Computed values

compound	space group	system	theory	remark	result
a-Al2O3 with a surface OH coverage of 7.2 per nm²	-	phenol adsorbed, simulation cell cross-section 1.11 nm²	transition-state theory on ωB97M-V//r²SCAN+rVV10	not checked against measurements; includes a surface proton's move; one patch of a glass that a learned potential made; the slab has a lower form	Arrhenius activation energy of molecular desorption (250 °C) 1.21 eV; log10 of the rate constant of molecular desorption in s⁻¹ (150 °C) 3.6; log10 of the rate constant of molecular desorption in s⁻¹ (250 °C) 6.4; log10 of the rate constant of molecular desorption in s⁻¹ (350 °C) 8.3; log10 of the rate constant of molecular desorption in s⁻¹ (450 °C) 9.6
an extra Co atom in porous organosilicate glass (SiCOH) with two methyl groups to three Si	-	charge 0, mean over cells' lowest sites	PBEsol on r²SCAN geometries	not checked against measurements; the glass is a bond-switching model; this method may prefer other sites	solution energy (against bulk Co) 4.20 eV; solution energy (against a free Co atom) -1.62 eV
rutile SnO2	#136	native oxygen interstitial, charge +1, spin 1/2, about C1 symmetry, nucleus: Sn with 7 O at 1.94 to 2.34 Å, 2.28 Å from the atom with the most spin	r²SCAN on HSE06 geometries	-	net spin on the atom (in its Voronoi cell) -0.002 electrons
BHCl2* on Cu(111)	-	-	rev-vdW-DF2	-	zero-point energy change on adsorption -0.01 eV; net Bader charge on the adsorbate -0.44 e; work function change on adsorption (one adsorbate per 0.9 nm²) -0.02 eV; highest harmonic wavenumber of the adsorbate 2129 cm-1
amorphous In-Ga oxide (In:Ga = 2:1)	-	O atom (bonded to 2 In and 1 Ga; 3.71 Å from the defect) at an O vacancy holding one H (charge +1; as H on metal; the missing O was bonded to 3 In and 1 Ga; nearest metals In at 2.1 Å, Ga at 2.1 Å, In at 2.4 Å, In at 2.6 Å and In at 3.3 Å)	r2SCAN	such values missed their lab check; a learned potential made the glass	quadrupole coupling C_Q of ¹⁷O 5.12 MHz; field-gradient asymmetry η 0.42
Al-doped Si3Ge (P-4m2, 2.08% of Ge sites substituted, 2.5×10²⁰ cm⁻³)	-	ordered alloy, neutral dopants in a periodic supercell, undoped r2SCAN lattice parameters	r2SCAN	not checked against measurements	mean linear lattice strain if the cell were freed 0.027 %; lattice strain along c if the cell were freed 0.076 %; lattice strain perpendicular to c if the cell were freed 0.002 %; linear lattice strain per dopant density 1.07 Å³; computed change in the band gap from the dopants' lattice strain alone -0.002 eV
bare a-InGaZnO4 surface	-	N atom (bonded to 2 C and Sn) of intact adsorbed Sn(NMe2)4, adsorbate coverage of 0.86 per nm²	PBEsol ΔSCF on r²SCAN+rVV10 geometries	not checked against measurements; one small patch, and a learned potential made the glass	core-level N 1s binding-energy shift (relative to N bonded to 2 C and Sn in gaseous Sn(NMe2)4) 0.19 eV
4H-SiC	#186	fluorine at an interstitial site complexed with silicon on the carbon site, 4H polytype, -1 charge state, C site with 4 Si neighbors at 1.88–1.90 Å	r2SCAN	such values missed their lab check	initial-state C 1s binding-energy shift from the perfect crystal (mean over 2 atoms 2.6 Å from the defect's centre, the lower in value of 2 sorts there) -0.71 eV; initial-state C 1s binding-energy shift from the perfect crystal (mean over 2 atoms 2.6 Å from the defect's centre, the higher in value of 2 sorts there) -0.63 eV; initial-state C 1s binding-energy shift from the perfect crystal (one atom 3.4 Å from the defect's centre) -0.82 eV; initial-state C 1s binding-energy shift from the perfect crystal (mean over 2 atoms 4.0 Å from the defect's centre) -0.26 eV
rearranged form of bare monoclinic HfO2(001), after replacing 5.7 O per nm² by S	-	reaction O(surface) + 1/2 S2(g) → S(surface) + 1/2 O2(g), 1.05 nm² cell	rev-vdW-DF2//r²SCAN+rVV10	not checked against measurements; a rebuilt layer, which a real surface needn't reach	mean reaction energy (from zero up to this coverage) 1.64 eV
gas-phase dissociative electron attachment e⁻ + TiCl3(OPh) → TiCl3 + OPh⁻	-	-	ωB97M-V//ωB97X-D3(BJ)	not checked against measurements	thermochemical threshold energy at 0 K 0.84 eV
Ge–O bond cleavage in Ge(OH)2F-OSiH3 (a cluster model of SiGe oxide) by aqueous OH⁻	-	3 added explicit waters, c(etchant) = 1 mol/L, along the associative path	LC-ωPBE-D3(BJ)/SMD//B3LYP-D4	this method missed its lab check; the change with temperature is unreliable	log10 of the Eyring rate per bond in s⁻¹ (80 °C, 1 mol/L of etchant) 5.5
YZnAl	P63/mmc	r2SCAN structure	PBEsol + Boltzmann transport with a constant mean free path	not checked against measurements	transverse orbital magnetoresistance Δρ/ρ (averaged over three axes, with field times mean free path at 100 T nm) 2.9 %; transverse orbital magnetoresistance Δρ/ρ (averaged over three axes, with field times mean free path at 1000 T nm) 62 %; longitudinal orbital magnetoresistance Δρ/ρ (averaged over three axes, with field times mean free path at 100 T nm) 1.4 %; longitudinal orbital magnetoresistance Δρ/ρ (averaged over three axes, with field times mean free path at 1000 T nm) 25 %
substitutional Ta at the Mo site 2.3 Å below the Mo/Si-terminated (110) surface of tetragonal MoSi2	-	-	rev-vdW-DF2	this method missed its lab check on pure metals	substitution energy (Ta taken from solid Ta, Mo returned to solid Mo) 0.41 eV; segregation energy (from the like site 4.6 Å deep, negative if this site is favored) -0.01 eV
the gas-phase dissociation GeCl3(OSiMe3) → GeCl2(OSiMe3) + Cl	-	-	PBE0-D3(BJ)//ωB97X-D3(BJ)	not checked against measurements	bond dissociation energy at 0 K 3.84 eV
pristine Si(100) in the p(2×2) buckled-dimer reconstruction after an uptake of 5.1 HBr nm⁻²	-	recoil ejection of Br from the surface, 5.062 eV Br recoil perpendicular to and away from the surface, outermost site, 1 Br–Si surface bond, cell area 1.18 nm², 0 K, one run	r²SCAN molecular dynamics	-	magnetic moment within the Br's atomic spheres (at 16.19 fs) 0.00 μB; magnetic moment within the Br's atomic spheres (at 33.79 fs) 0.00 μB; magnetic moment within the Br's atomic spheres (at 53.59 fs) 0.00 μB; magnetic moment within the Br's atomic spheres (at 79.99 fs) 0.00 μB; magnetic moment within the Br's atomic spheres (at 112.99 fs) 0.41 μB
gaseous CH3NHCNCH3	-	-	ωB97M-V//ωB97X-D3(BJ)	not checked against measurements	adiabatic ionization energy 5.65 eV
the sublimation Zr2(thd)2(OiPr)6(s) → Zr2(thd)2(OiPr)6(g)	-	molecular crystal, space group P-1, 1 formula unit per primitive cell, an ordered model of a disordered crystal	r²SCAN+rVV10//rev-vdW-DF2	the same calculation in rev-vdW-DF2 missed its lab check on differences between like compounds	static sublimation energy (no vibrations) 202.0 kJ/mol; sublimation enthalpy at 298 K 200.2 kJ/mol
gas-phase dissociative ionization e⁻ + Hf(MeCp)(NMe2)2 → Hf(MeCp)(NMe2) + NMe2⁺ + 2 e⁻	-	-	ωB97M-V//ωB97X-D3(BJ)	not checked against measurements; a ground state's spin is unsure; spin-contaminated; the ion is taken intact, though it has a lower isomer	thermochemical threshold energy at 0 K 12.70 eV
Ru(cyclo[C(C(CH3)2)CHCHC(CH3)CHCH]) adsorbed on Ru(10-11)	-	-	rev-vdW-DF2	-	net Bader charge on the adsorbate -0.41 e; work function change on adsorption (one adsorbate per 1.59 nm²) -0.96 eV; highest harmonic wavenumber of the adsorbate 3084 cm-1
solid Ni(C6H9O2)2 (C6H9O2 has SMILES CC(=O)C(C)=C(C)[O-])	-	P-1 phase, molecular solid, 1 formula unit in each primitive cell	r²SCAN-D4//rev-vdW-DF2	the same calculation in rev-vdW-DF2 missed its lab check on differences between like compounds; a free molecule has an imaginary mode	static sublimation energy (no vibrations) 133.5 kJ/mol; sublimation enthalpy at 298 K 128.3 kJ/mol; D4 dispersion part of the static sublimation energy 74.2 kJ/mol
gaseous Mg(EtCp)2	-	name: bis(ethylcyclopentadienyl)magnesium	ωB97X-D3(BJ)	-	zero-point energy 7.698 eV
amorphous In-Ga-Zn oxide (In:Ga:Zn = 5:1:3)	-	O atom (bonded to 1 In and 2 Zn; to 1 In and 3 Zn without the defect; 2.75 Å from the defect) at interstitial H (charge -1; as H on metal; nearest metals Zn at 1.7 Å, In at 1.8 Å, Zn at 2.6 Å, Zn at 3.1 Å and Ga at 3.2 Å)	LAK on r²SCAN geometries	such values missed their lab check; a learned potential made the glass; usually not the lowest form at this charge	quadrupole coupling C_Q of ¹⁷O 1.17 MHz
elementary step CCCC* → 2C2* on NiAl(110) (Al/Ni-terminated)	-	-	r²SCAN+rVV10//rev-vdW-DF2	the same calculation in rev-vdW-DF2 missed its lab check	activation barrier from the adsorbed reactant 0.72 eV
K + Os system (two neutral atoms in free space)	-	interaction energy as a fraction of the bare internuclear repulsion, lowest state identified	scalar-relativistic r²SCAN	not checked against measurements; lacks spin-orbit coupling, which matters here	screening function (1 Å apart) 0.00675; screening function (1.1 Å apart) 0.00469; screening function (1.2 Å apart) 0.00328; screening function (1.3 Å apart) 0.00229; screening function (1.4 Å apart) 0.00158; screening function (1.5 Å apart) 0.00105
reaction TiCl* + H* → Ti* + HCl* on Si/Ti-terminated C54-TiSi2(131) (axes a < b < c)	-	-	harmonic transition-state theory on RPBE//rev-vdW-DF2	freeing the products takes more than this barrier; no saddle, and the path may rise further; a reactant or product has no intact minimum	log10 of the forward rate constant in s⁻¹ (200 °C, per site at unit coverages) -7.7; log10 of the forward rate constant in s⁻¹ (300 °C, per site at unit coverages) -4.0; log10 of the forward rate constant in s⁻¹ (400 °C, per site at unit coverages) -1.3
amorphous SiO2 with 4.1 OH per nm²	-	reaction O-H* + Hf(NEtMe)4 → O-Hf(NEtMe)3* + HNEtMe (Hf(NEtMe)4 = tetrakis(ethylmethylamido)hafnium) at a full inhibitor layer of butylphosphonic acid (bound by BuPO3H2 + OH* → PC4H10O3* + H2O; 3.4 per nm²), less one molecule per cell,, 1.45 nm² cell	optB88-vdW//r²SCAN+rVV10	not checked against measurements; one patch of a glass that a learned potential made; the separated products may be too high; the slab has a lower form	reaction energy (from the separated reactants to the separated products) -1.33 eV
gas-phase dissociation SiH2(NEt2)2⁺ → SiH2(NEt2)⁺ + NEt2	-	-	ωB97M-V//ωB97X-D3(BJ)	not checked against measurements	dissociation energy at 0 K 2.53 eV
gaseous MoSF3	-	name: trifluorosulfidomolybdenum	binary-encounter-Bethe (BEB) theory on Hartree-Fock orbitals with an ωB97M-V threshold	not checked against measurements; Hartree-Fock's electronic state may differ from DFT's	total electron-impact ionization cross section at 10 eV 0.0658 Å²; total electron-impact ionization cross section at 12 eV 0.211 Å²; total electron-impact ionization cross section at 15 eV 0.714 Å²; total electron-impact ionization cross section at 20 eV 2.08 Å²; total electron-impact ionization cross section at 30 eV 5.00 Å²; total electron-impact ionization cross section at 50 eV 7.85 Å²
Na + Nb system (two neutral atoms in free space)	-	pair energy minus the sum of the isolated-atom energies, lowest state found	scalar-relativistic Hartree-Fock	not checked against measurements	interaction energy (1.8 Å apart) 4.965 eV; interaction energy (2 Å apart) 2.958 eV; interaction energy (2.2 Å apart) 1.685 eV; interaction energy (2.4 Å apart) 0.882 eV; interaction energy (2.6 Å apart) 0.408 eV
SiF4 on the bare AlN(10-10) surface	-	adsorbed as the whole molecule, 1.08 per square nanometre	RPBE-D3//r²SCAN+rVV10	not checked against measurements; at best metastable, as a reacted form is lower in r2SCAN+rVV10	adsorption energy (negative if bound) -0.43 eV
Ne + Sr system (two neutral atoms in free space)	-	pair energy minus the sum of the isolated-atom energies, lowest state found	scalar-relativistic PBE0	not checked against measurements	interaction energy (3 Å apart) 0.125 eV; interaction energy (3.25 Å apart) 0.074 eV; interaction energy (3.5 Å apart) 0.040 eV
an isolated pair of neutral Mn and Os atoms	-	lowest electronic state found, spin-unrestricted	scalar-relativistic CCSD(T)	unlike r2SCAN's	net number of unpaired spins (2 Å apart) 7